{"compound": "isolated neutral H–Zn atom pair", "system": "lowest-energy electronic solution found, classical scattering integral over the repulsive part of the pair potential, energy as E_CM", "method": "scalar-relativistic ωB97M-V", "remark": "not checked against measurements", "σ_m at 100 eV [Å²]": 0.763, "σ_m at 300 eV [Å²]": 0.349, "σ_m at 1000 eV [Å²]": 0.127, "σ_m at 3000 eV [Å²]": 0.0391}
{"compound": "isolated neutral Cl–Te atom pair", "system": "lowest electronic state found, relative to the separated-atom limit", "method": "scalar-relativistic r2SCAN", "remark": "not checked against measurements", "energy relative to the separated atoms at R = 2 Å [eV]": -1.545, "energy relative to the separated atoms at R = 2.2 Å [eV]": -2.705}
{"compound": "bare WC(0001), ending in W versus amorphous SiO2 with 4.1 OH per nm²", "system": "initial uptake of MoOCl4 with no inhibitor, p_precursor = 10 Pa", "method": "transition-state theory on optB88-vdW//r2SCAN+rVV10 (no better than guessing on published processes)", "remark": "r2SCAN+rVV10 missed its lab check on sticking probabilities; first steps on ideal surfaces, not a film's selectivity; one patch of a glass that a learned potential made; the slab has a lower form; this approach missed its lab check on selectivity; uptake on WC(0001) may be too high", "log₁₀(r(WC(0001))/r(SiO2)), T = 250 °C": 1.1, "log₁₀(r(WC(0001))/r(SiO2)), T = 400 °C": 1.9, "log₁₀(r(WC(0001))/r(SiO2)), T = 550 °C": 2.4}
{"compound": "wurtzite AlN", "space_group": "P63mc", "system": "Ge on N's site, net spin 3 μB at charge +2 and 2 μB at charge +1", "method": "DFT-r2SCAN", "remark": "such values missed their lab check", "free-to-bound emission linewidth at 0 K (electron capture in charge state +2) [eV]": 0.49}
{"compound": "Al5Mo", "space_group": "R-3c", "system": "0.2 at.% excess Al", "method": "r2SCAN + transition-state theory with r2SCAN vibrations", "remark": "this method missed its lab check on diffusion in compounds; a lower path may exist", "E_a(Al, ∥ c, 300 °C) for net transport, non-tracer [eV]": 1.84, "log10 D_Al (cm²/s) at 100 °C, ∥ c, net transport, not tracer": -26.1, "log10 D_Al (cm²/s) at 300 °C, ∥ c, net transport, not tracer": -17.4, "log10 D_Al (cm²/s) at 400 °C, ∥ c, net transport, not tracer": -15.0, "D_0 of Al for net transport (not tracer), ∥ c [cm²/s]": 0.05, "activation volume for net-transport (non-tracer) diffusion of Al along the c axis [atomic volumes]": 0.97}
{"compound": "clean Co(0001)", "system": "ordered monolayer of the amine C4H11N (R-NH2 → RNH2*, R = butyl), packing density 3.81 molecules/nm², 1 per supercell", "method": "rev-vdW-DF2", "remark": "this kind of calculation missed its lab check; such tilts were far too large", "θ_tilt of the chains (vs surface normal) [degrees]": 58}
{"compound": "Ca(O2CH)⁻ formation through loss of neutral O2CH in DEA to gaseous Ca(O2CH)2", "method": "PBE0-D3(BJ)//ωB97X-D3(BJ)", "remark": "not checked against measurements", "thermodynamic threshold energy at 0 K [eV]": 4.80}
{"compound": "4 ML WS2 film with layer sequence (AbA)(CaC)(BcB)(CbC)", "system": "registry given bottom first, anions in caps", "method": "DFT (LDA)", "remark": "not checked against measurements", "computed E_g [eV]": 0.97}